Simulation summary

r²SCAN+rVV10 run on InCu₆Ge (100) [Pmm2] finished: surface energy = 1.4 J/m2
r²SCAN+rVV10 run on chalcopyrite GaAlAs2 [I-42d], (101) surface finished: surface energy = 1.2 J/m2
r2SCAN meta-GGA run on Zn₅Y₂Si (010) [Cmcm] finished: surface energy = 1.3 J/m2